{"formula": "Ru(tmm)(CO)2 adsorbed on Ru(0001) precovered with 9.8 O per nm²", "case": "1.02 nm² cell, tmm: trimethylenemethane", "xc": "optB88-vdW//rev-vdW-DF2", "remark": "the same calculation in rev-vdW-DF2 missed its lab check on clean surfaces", "energy of formation from Ru(s), CH4(g), H2O(g) and H2(g) [eV]": 6.64, "weakening of adsorption relative to the clean surface (positive if weaker) [eV]": 1.42}
{"formula": "an interstitial N2 molecule in amorphous InGaZnO4 of low density (5.24 g/cm³)", "case": "at a site beside a void where it rests at charge 0 as an N2 molecule, with N bonded to no metal, and N bonded to no metal, Fermi level at the conduction band minimum, against N2 gas", "xc": "HISS", "remark": "a learned potential made the glass; not checked against measurements; without dispersion; one site in one model", "ΔEf (charge 0) [eV]": -0.02}